Q: What does r2SCAN give for an In atom (bonded to 4 O; to 5 O without the defect; 2.56 Å from the defect) at an O vacancy holding one H (charge +1; as H on metal; the missing O was bonded to 3 In and 1 Ga; nearest metals Ga at 2.1 Å, In at 2.2 Å, In at 2.3 Å, In at 2.6 Å and Zn at 3.6 Å) in amorphous indium gallium zinc oxide with an atomic ratio of In:Ga:Zn = 3:2:1 (remark: such values missed their lab check, which had only other elements; a learned potential made the glass)?
A: The nuclear quadrupole interaction constant C_Q(¹¹⁵In) is 293 MHz and the EFG tensor asymmetry is 0.81.

Q: What does r2SCAN with semicore states give for an In atom (bonded to 5 O at 2.07 to 2.20 Å) in amorphous indium gallium zinc oxide with an atomic ratio of In:Ga:Zn = 2:1:1 (pristine, quenched model 5) (remark: such values missed their lab check, which had only other elements; a learned potential made the glass)?
A: The nuclear quadrupole interaction constant C_Q(¹¹⁵In) is 188 MHz.